Simulation summary

MgTi2Cr [P4/mmm] by GGA-PBEsol → ΔH_f 0.07 eV/atom